Task: estimate the r2SCAN result for an O atom (bonded to 1 In and 2 Zn; 3.70 Å from the defect) at an O vacancy (charge +2; the missing O was bonded to 1 Ga and 3 Zn; nearest metals Zn at 1.8 Å, Ga at 2.0 Å, Zn at 2.8 Å, Zn at 2.8 Å and In at 3.5 Å) in underdense amorphous InGaZnO<sub>4</sub> of density 5.24 g/cm³ (remark: not checked against measurements; a learned potential made the glass; includes a lasting rearrangement of the glass; without the cell's charged background, about 0.2 eV higher per unit of positive charge; with the core hole its sign may differ).
Answer: initial-state contribution to the O 1s binding energy shift from the average over O atoms in the defect-free film -0.43 eV and initial-state chemical shift of the O 1s XPS binding energy from the same atom's defect-free value 0.16 eV

Task: estimate the a collision-limit estimate on ωB97M-V//PBE0-D3(BJ) with Lindemann falloff result for the gas-phase reaction Mo(C6H6)(CO)3 → Mo(CO)3 + C6H6 (remark: not checked against measurements).
Answer: log10 of the upper-bound rate coefficient in s⁻¹ (300 °C, 100 Pa N<sub>2</sub> buffer gas) -5.0

Q: What does r²SCAN+rVV10 give for bis(cyclopentadienyl)ruthenium adsorbed on a full inhibitor layer of pyridine (bound by pyridine → C5H4N* + ½ H2; 4.7 per nm²) on clean Cu(111) surface (1.48 nm² cell) (remark: not checked against measurements)?
A: The molecular E<sub>ads</sub>, negative for exothermic adsorption is -0.61 eV.

Q: What does r²SCAN+rVV10 give for MoO2Cl2 adsorbed on a full inhibitor layer of ethanol (bound by EtOH → C2H5O* + H*; 5.1 per nm²), less one molecule per cell, on bare C54-phase TiSi<sub>2</sub>(001) (1.57 nm² cell) (remark: the slab has a lower form)?
A: The shortest adsorbate–surface O–Ti distance (O of the adsorbate, Ti of the surface) is 1.95 angstrom, the height of the precursor Mo atom above the topmost heavy atom of the undisturbed layer is -0.6 angstrom and the adsorbate net charge from Bader analysis is -0.82 e.